A surface Ga atom (bonded to 5 O, and to O of the adsorbate; 1.8 Å below the adsorbate-free surface's top heavy atom) beside the adsorbed product of the step O-GaMe2* + H2O → O-GaMe(OH)* + CH4 (earlier: GaMe3 binds at O-H and loses Me as CH4) on hydroxylated β-Ga2O3(010), with 5.8 terminal OH and 5.8 bridging OH per nm² (coverage 0.73 per nm²) was studied in r²SCAN+rVV10 (remark: the product may have lower forms), where its length of the shortest gallium–oxygen bond equals 1.89 Å, its length of the longest gallium–oxygen bond equals 2.07 Å and its Ga(surface)-O(adsorbate) bond distance equals 2.09 Å.
a Ga dangling bond (backed by three N) near the interface of SiO2 on the polar faces of GaN (0.7 Å into the GaN from interface 1, the Ga face, (0001), of GaN against SiO2, total charge 0, reaction: among the atoms of Ga-H + HCl, a step that breaks Ga-H and O-H and forms Ga-Cl and H-H) was studied in HISS (remark: one path at one site in one model; not checked against measurements), where its reaction energy equals -0.07 eV.
an orthorhombic (Pca2_1) ZrO₂(001) ferroelectric capacitor with W(110) electrodes at zero bias (8 cation planes thick, bcc W strained to fit the film, abrupt single-domain model, polarization counted from cubic fluorite, with 1/2 O removed and 1/2 N added for each outermost cation at its top interface, polarized away from the top interface) was studied in r²SCAN+rVV10 (remark: not checked against measurements), where its Pz(mid-film structure) − Pz(cubic fluorite) at zero field equals 58.5 μC cm⁻², its D at the film center equals 59.7 μC cm⁻², its mid-film ε⊥ (vs. bulk clamped to the film's in-plane lattice) equals -0.3 % and its bulk ⟨Δz⟩ (mean out-of-plane polar cation–anion offset) equals 0.29 Å.
Within r²SCAN, an In atom (bonded to 6 O; 3.94 Å from the defect) at an O vacancy holding two H (charge +2; as one H on metal and a hydroxyl; the missing O was bonded to 2 In and 2 Ga; nearest metals Ga at 1.9 Å, In at 2.2 Å, In at 2.3 Å, Ga at 3.3 Å and Ga at 3.5 Å) in amorphous In-Ga-O with In:Ga = 2:1 (remark: such values missed their lab check, which had only other elements; a learned potential made the glass) is found to have a C_Q (e²qQ/h) of ¹¹⁵In of 302 MHz and an asymmetry parameter η of the electric field gradient tensor of 0.37.
Within G0W0@ωB97X-D3(BJ)//ωB97X-D3(BJ), gaseous Co(SiCl3)(CO)2 (name: dicarbonyl(trichlorosilyl)cobalt) (remark: not checked against measurements; a ground state's spin is unsure) is found to have a BE of occupied level 31 (levels counted from the highest, degeneracies grouped) of 17.3 eV, a BE of occupied level 32 (levels counted from the highest, degeneracies grouped) of 20.1 eV, a BE of occupied level 33 (levels counted from the highest, degeneracies grouped) of 24.7 eV, a BE of occupied level 34 (levels counted from the highest, degeneracies grouped) of 25.6 eV and a BE of occupied level 35 (levels counted from the highest, degeneracies grouped) of 36.3 eV.
Within r²SCAN on HSE06 geometries, Ca on Hf's site next to F on O's site in monoclinic HfO2 [P21/c] (charge 0, spin 1/2, on the O site with 3 Hf at a mean 2.08 Å, about C1 symmetry, nucleus: Hf with 7 O at 2.02 to 2.34 Å, 2.04 Å from the atom with the most spin) (remark: this charge is never the stable one) is found to have a ∫(ρ↑ − ρ↓) dV over the atom's Voronoi cell of -0.014 electrons.
the reaction Pt(CH3)3(Cp)* → Pt(CH3)3* + (Cp)* on Si-terminated PtSi(011) (axes b < a < c) precovered with 2.5 H per nm² (1.58 nm² cell) was studied in harmonic transition-state theory on RPBE//rev-vdW-DF2 (remark: the path may rise further; only an estimate, as no saddle converged; may be too fast, as any rise to the separated fragments isn't counted; the reactant is unbound in this method, so this means little), where its log10 of the forward rate coefficient in s⁻¹ at 200 °C equals 9.2, its log10 of the forward rate coefficient in s⁻¹ at 300 °C equals 9.8 and its log10 of the forward rate coefficient in s⁻¹ at 400 °C equals 10.2.
Within r²SCAN+rVV10, a free-standing (010) film of 6 cation layers cut from polar orthorhombic (Pca21) HfO2 (polar axis c, 2×1 cell, bare, doped with 1 Al for Hf and 1 interstitial H per 53 Å² cell, dopants in the outermost cation layer at the face with the higher vacuum level before doping) (remark: not checked against measurements) is found to have an Al solution energy with α-Al2O3 and H₂O as reactants and monoclinic HfO₂ as product of -1.116 eV per Al and a doping-induced shift in the vacuum-level offset (high-E_vac side minus low-E_vac side, as assigned before doping) of -0.95 eV.
Cr replacing Si (Cr(Si)) in disilicon dinitride oxide [#36] (charge -1, spin 3/2, about C1 symmetry, nucleus: Si with 1 O at 1.62 Å and 3 N at 1.66 to 1.74 Å, 3.02 Å from the atom with the most spin) was studied in HSE06, where its ∫(ρ↑ − ρ↓) dV over the atom's Voronoi cell equals 0.011 electrons, its net s-electron spin within the atom's projector augmented-wave sphere equals 0.002 electrons, its l = 1 component of the spin population in the atom's PAW sphere equals 0.004 electrons and its d-orbital spin population in the atom's PAW sphere equals 0.003 electrons.
Li replacing Ga (Li(Ga)) in ordered Ga₀.₅Al₀.₅Sb [#115] (an ordered alloy, with the pure elements as reservoirs) was studied in rev-vdW-DF2 with HSE06 band edges (remark: not checked against measurements), where its defect formation energy at mid-gap equals 0.42 eV and its thermodynamically stable charge state at EF = E_VBM + Eg/2 equals -2 e.
N substituting for O, with F added, near the a-HfO₂/a-In₂O₃ interface (0.6 Å into the amorphous In2O3 from interface 1) was studied in HSE06 (remark: one site in one model; its depth differs with its charge), where its net spin magnetic moment in charge state -1 equals 1 Bohr magnetons and its max. Hirshfeld spin per atom (N, q = -1) equals 0.82 Bohr magnetons.
An F atom (bonded to W; F-W 1.85 Å) of intact adsorbed WF6 on pristine (-111) facet of m-ZrO₂ (coverage 0.75 per nm²) was studied in r²SCAN ΔSCF on r²SCAN+rVV10 geometries (remark: its lab check passed, but had no case like this; at best metastable, as a reacted form is lower; less sure, as electrons probably drifted into a level that the hole pulls down), where its F 1s BE (vs. E_vac of the adsorbate-free surface, one-point calibration to experiment) equals 690.57 eV.
A surface Pt atom (bonded to 9 Pt, and to W of the adsorbate; 0.1 Å above the adsorbate-free surface's top heavy atom; one of 3 alike) beside the adsorbed product of the step WCl4* → WCl3* + Cl* (earlier: WCl5 dissociates at its bond to Cl) on bare Pt(111) (coverage 0.94 per nm²) was studied in RPBE ΔSCF on r²SCAN+rVV10 geometries (remark: its lab check passed, but had no case like this; the program warned about the relaxation's electronic state; the product may have lower forms), where its Pt 4f7/2 BE (vs. EF, one-point calibration to experiment) equals 71.40 eV and its EB(Pt 4f7/2) − EB(substrate Pt 4f7/2) equals 0.34 eV.
Within r²SCAN+rVV10, the band of the O-H stretch of hydrogen-bonded OH bonded to Si (one mode per cell) at the reacting site before the step O-MoCl3(OH)* + H2O → O-MoCl2(OH)2* + HCl (earlier: MoCl5 binds at O-H and loses Cl as HCl, then H2O replaces the grafted group's Cl with OH, releasing HCl) on α-cristobalite SiO2(101) with 4.9 single silanols per nm² (1.6 nm² cell) is found to have an avg. bond length (stretching bonds) of 0.969 Å, a Cartesian IFC between the bonded atoms in the bond direction of 45.8 eV/Å² and a hydrogen-bonded H···O separation of 1.99 Å.
Within TASK on r²SCAN geometries, 4H-SiC:V (P63mc, [V] = 1.3×10²¹ cm⁻³, 2.78% of Si sites) (periodic array of neutral dopants, site beside 4 C (quasi-cubic), at the undoped r2SCAN lattice, site symmetry m, no spin-orbit coupling) (remark: not checked against measurements; another form is close in energy, and other methods may prefer it; the conduction band edge is ill-defined) is found to have a doping-induced shift of the lowest majority-spin CBM sublevel of -0.461 eV, a lowest majority-spin CBM sublevel spectral weight of 21 %, a majority-spin energy shift due to doping of the second-lowest-lying level of the split conduction band bottom of 0.010 eV, a spectral weight of the second-lowest component of the split conduction band edge, spin majority of 58 %, a majority-spin shift of the third-lowest conduction-band-edge sublevel upon doping of 0.327 eV and a spectral weight of the third-lowest CBM-derived level (majority spin) of 8 %.
Within r²SCAN ΔSCF, Be replacing Si (Be(Si)) in 4H-silicon carbide (4H polytype, charge -2, on the Si site with 4 C at 1.89 to 1.90 Å, atom: Si with 4 C at 1.83 to 1.91 Å, 3.0 Å from the defect) (remark: such values missed their lab check; the frozen core may make Si's shifts 10 to 20% too large) is found to have a Si 2p core-level shift relative to the same site in the perfect crystal of -0.97 eV, a Si 2p XPS chemical shift vs. the mean of all silicon sites in the defect-free crystal of -0.95 eV, an initial-state contribution to the Si 2p core-level shift relative to the same site in the perfect crystal of -0.97 eV and a ΔEB(Si 2p) due to final-state effects (vs. the same site in the pristine host) of 0.00 eV.